First-principles data

HSE06+D3 predicts that trigonal Cu2Bi2Se5 (space group #164) has a density of 7.20 g/cm3.

r2SCAN+rVV10 predicts that tetragonal Ti2Mg2Se5 (space group #139) has a density of 4.79 g/cm3, an energy relative to competing phases of 151 meV/atom, an atomization energy per atom of 4.26 eV/atom and a DOS at EF of 0.31 per eV per atom.

r2SCAN+rVV10 gives monoclinic V3Sb2 (space group #12) a density of 7.20 g/cm3, an atomization energy per atom of 4.32 eV/atom and a DOS at EF of 0.501 per eV per atom. Experimentally, V3Sb2 (Fe3Sn2 type, R-3m) has a density of 7.27 g/cm³ (X-ray density, X-ray diffraction).

DFT (PBEsol) gives tetragonal Pd2CoSc (space group #123) a density of 9.11 g/cm3, an energy relative to competing phases of 148 meV/atom and a DOS at EF of 1.07 per eV per atom.

r2SCAN meta-GGA predicts that tetragonal Bi2MnMgCs (space group #119) has a density of 5.97 g/cm3, an energy relative to competing phases of 19 meV/atom, an atomization energy per atom of 2.42 eV/atom and a DOS at EF of 0.32 per eV per atom.

r2SCAN meta-GGA gives alpha-silver aluminate (without spin polarization) a density of 6.29 g/cm3 and an atomization energy per atom of 5.22 eV/atom.

r2SCAN meta-GGA gives HfMn3Co8Si4 (space group Pm-3m) a density of 8.41 g/cm3, an energy relative to competing phases of 43 meV/atom, an atomization energy per atom of 5.02 eV/atom and a DOS at EF of 0.23 per eV per atom.

r2SCAN+rVV10 gives triclinic In2PdSiSe6 (space group #2) a density of 5.54 g/cm3, an energy relative to competing phases of 55 meV/atom and an atomization energy per atom of 3.59 eV/atom.

r2SCAN+rVV10 gives rhombohedral GaCu3O6 (space group #146) a density of 6.30 g/cm3, an energy relative to competing phases of 63 meV/atom and an atomization energy per atom of 4.23 eV/atom.

r2SCAN meta-GGA predicts that tetragonal AlGa2Ru4Cr (space group #107) has a density of 9.66 g/cm3, an energy relative to competing phases of 7 meV/atom, an atomization energy per atom of 5.10 eV/atom and a DOS at EF of 0.94 per eV per atom.

r2SCAN meta-GGA gives hexagonal Al3ZnO5 (space group #182) a density of 4.02 g/cm3, an energy relative to competing phases of 158 meV/atom and an atomization energy per atom of 5.75 eV/atom.

r2SCAN meta-GGA predicts that V5Fe4B2 (space group Cmmm) has a density of 6.68 g/cm3, an energy relative to competing phases of 114 meV/atom, an atomization energy per atom of 5.26 eV/atom and a DOS at EF of 0.63 per eV per atom.

r2SCAN meta-GGA gives monoclinic MoNb2O6 (space group #14) a density of 6.01 g/cm3 and an atomization energy per atom of 6.50 eV/atom.

r2SCAN+rVV10 gives tetragonal chromium sulfide chloride (space group #88) a density of 3.37 g/cm3, an energy relative to competing phases of 15 meV/atom and an atomization energy per atom of 3.99 eV/atom.

r2SCAN meta-GGA gives hexagonal CaSr2H6 (space group #189) a density of 3.01 g/cm3, an energy relative to competing phases of 14 meV/atom and an atomization energy per atom of 2.84 eV/atom.

r2SCAN+U gives brownmillerite AlCoCa2O5 a density of 3.90 g/cm3, an energy relative to competing phases of 41 meV/atom and a DOS at EF of 0.08 per eV per atom.

r2SCAN meta-GGA predicts that hexagonal Sn2Nb (space group #180) (without spin polarization) has a density of 8.12 g/cm3, an atomization energy per atom of 4.41 eV/atom and a DOS at EF of 0.703 per eV per atom. Measurements on Sn2Nb (Fddd) find a density of 8.08 g/cm³.

r2SCAN+rVV10 gives triclinic MoBiO3 (space group #2) a density of 7.82 g/cm3, an energy relative to competing phases of 64 meV/atom, an atomization energy per atom of 5.14 eV/atom and a DOS at EF of 0.15 per eV per atom.

r2SCAN meta-GGA predicts that K4LiSn2N3 (space group P1) has a density of 2.54 g/cm3, an energy relative to competing phases of 72 meV/atom and an atomization energy per atom of 2.81 eV/atom.

r2SCAN meta-GGA gives RuAl2Si (space group P42/mnm) a density of 4.54 g/cm3, an energy relative to competing phases of 219 meV/atom, an atomization energy per atom of 4.89 eV/atom and a DOS at EF of 0.49 per eV per atom.

r2SCAN meta-GGA gives orthorhombic Cu2TaSrAs3 (space group #62) a density of 7.65 g/cm3, an energy relative to competing phases of 37 meV/atom, an atomization energy per atom of 4.33 eV/atom and a DOS at EF of 0.15 per eV per atom.

r2SCAN meta-GGA predicts that orthorhombic Al3LuO6 (space group #33) has a density of 5.79 g/cm3, an energy relative to competing phases of 48 meV/atom and an atomization energy per atom of 6.64 eV/atom.

r2SCAN meta-GGA predicts that SrZrO3 (space group P21/c) has a density of 4.92 g/cm3 and an atomization energy per atom of 6.67 eV/atom. Experiment gives SrZrO3 (Pnma) a density of 5.45 g/cm³.

r2SCAN meta-GGA gives hexagonal Ni6LaSi4 (space group #187) a density of 7.01 g/cm3, an energy relative to competing phases of 49 meV/atom, an atomization energy per atom of 5.20 eV/atom and a DOS at EF of 0.54 per eV per atom.